Calculated properties

- AlN, Ga_{Al}-Li_{Al}, charge +1, spin 3/2, about Cs symmetry, nucleus: N with 2 Al at 1.89 Å, 1 Ga at 1.96 Å and 1 Li at 2.08 Å, 3.48 Å from the atom with the most spin: PBEsol on HSE06 geometries ¹⁴N isotropic hyperfine coupling constant 4.29 MHz, dipolar hyperfine coupling T of ¹⁴N (A∥ = A_iso + 2T) 7.78 MHz, ¹⁴N NQCC 3.19 MHz, spin density integrated over the atom's Voronoi cell 0.543 electrons